Simulation summary

At the PBE0-D3(BJ)//ωB97X-D3(BJ) level, gas-phase negative ion formation via e⁻ + SbOF₂ → SbOF⁻ + F (remark: not checked against measurements) shows an E_th (thermochemical, 0 K) of 1.33 eV.
According to r2SCAN, non-polar orthorhombic (Pbcn) HfO2 with Ti on 18.8% of the cation sites (stress-free, one quasi-random Hf26Ti6O64 cell) (remark: not checked against measurements) has an E − E_Pca2_1 of -32.4 meV per formula unit.
At the r2SCAN + Boltzmann transport level, Al-terminated P21/m AuAl(001) with a flat, clean surface (cut with its top layer 1.02 Å above the next (Au) layer, primitive surface cell, cell with β = 92°) (remark: this method missed its lab check on pure metals) shows a surface diffuseness 1 − p (0 = fully specular) of 0.757, a resistivity increase due to surface scattering times film thickness, per surface, for thick films, averaged over the direction of current flow of 21.49 μΩ cm nm, a resistivity increase due to surface scattering times film thickness, per surface, for thick films carrying current along [010] of 14.74 μΩ cm nm, a resistivity increase due to surface scattering times film thickness, per surface, for thick films carrying current along [100] of 28.28 μΩ cm nm, a complement of the specularity parameter, 1 - p, before structural relaxation (0 for specular scattering) of 0.749 and a resistivity size-effect coefficient per surface, Δρ × t, thick-film limit, diffuse limit (p = 0) of 28.38 μΩ cm nm.
According to PBE0-D3(BJ)//ωB97X-D3(BJ), the gas-phase dissociative electron attachment e⁻ + FeCp(OH) → Fe(OH) + Cp⁻ (remark: not checked against measurements; a ground state's spin is unsure) has an E_th (thermochemical, 0 K) of 1.81 eV.
According to binary-encounter-Bethe (BEB) theory on Hartree-Fock orbitals with an ωB97M-V threshold, gaseous BMeBr (name: bromo(methyl)boron) (remark: not checked against measurements) has a maximum of the total ionization cross section σ_ion(E) for electron collisions of 8.92 Å² and an incident electron energy at maximum ionization cross section of 66 eV.
According to HSE06 on r2SCAN geometries, an O atom (bonded to 1 In, 1 Ga and 2 Zn; to 1 In, 1 Ga and 1 Zn without the defect; 2.62 Å from the defect) at interstitial H (charge -1; as H on metal; nearest metals Ga at 1.5 Å, Zn at 2.3 Å, Ga at 2.5 Å, Ga at 2.9 Å and Zn at 3.0 Å) in InGaZnO₄ in the amorphous phase (remark: such values missed their lab check; a learned potential made the glass; the structure isn't a minimum in HSE06; usually not the lowest form at this charge) has a ¹⁷O quadrupolar coupling constant C_Q of 2.00 MHz.
According to PBEsol + harmonic transition-state theory on rescaled r2SCAN geometries and vibrations, Cl diffusing interstitially in TaC (#225) (host C pushed off its site and replaced by Cl in the relaxed initial state) (remark: not checked against measurements; the small cell strains the interstitial, raising its energy; the small cell strains the saddle, raising its energy; a lower path may have been missed; most of the impurity would be trapped at vacancies, so a measured diffusivity would be lower) has a log10 of the diffusion coefficient in m²/s at 100 °C of -51.4, a log10 of the diffusion coefficient in m²/s at 400 °C of -31.8, a log10 of the diffusion coefficient in m²/s at 800 °C of -22.7, an activation energy for diffusion from the Arrhenius slope at 400 °C of 3.25 eV and a common logarithm of the diffusion frequency factor D₀ in m²/s at 400 °C of -7.4.
According to r2SCAN, AuAl₂ (#225) (CaF2-type, under uniaxial tensile stress along [100]) has a lateral strain in the [010] direction at 1% elongation of -0.4 %, a lateral strain in the [010] direction at 2.5% elongation of -1.0 %, a lateral strain in the [010] direction at 5% elongation of -1.9 %, a lateral strain in the [010] direction at 7.5% elongation of -2.8 %, a lateral strain in the [010] direction at 10% elongation of -3.7 % and a lateral strain in the [010] direction at 12.5% elongation of -4.4 %.
At the HSE06+rVV10 on r2SCAN+rVV10 geometries level, an isolated Mn atom on suspended defect-free single-layer h-BN, strained 4% biaxially in tension (remark: the same calculation in r2SCAN+rVV10 missed its lab check) shows a binding energy at the most stable site, relative to the free atom (positive = bound) of 0.17 eV and a penetration transition-state energy vs. free atom of 5.35 eV.
At the B2GP-PLYP-D3(BJ)//ωB97X-D3(BJ) level, the gas-phase dissociative ionization e⁻ + Ir(chd) → Ir + chd⁺ + 2 e⁻ (chd: 1,3-cyclohexadiene) (remark: not checked against measurements; includes a large, rough spin-orbit shift) shows an E_th (thermochemical, 0 K) of 10.58 eV.
According to r2SCAN+rVV10, interstitial Cu inside the layer of free-standing monolayer InSe has a thermodynamically stable charge state with the Fermi level at mid-gap of 1 e.
According to ωB97M-V/C-PCM//B3LYP-D4, splitting of Si(CH₃)(OH)₂–OH (a cluster mimicking low-k organosilica) at the Si–O bond by HF under aqueous conditions (3 additional explicit H₂O, etchant at 1 mol L⁻¹, associative reaction path) (remark: this method missed its lab check) has a ΔG‡ at 25 °C (maximum rise in G from the reactants or any prior minimum) of 76.1 kJ mol⁻¹ and a decadic logarithm of the Eyring–Polanyi rate per bond in s⁻¹ at 25 °C with etchant at 1 mol dm⁻³ of -0.5.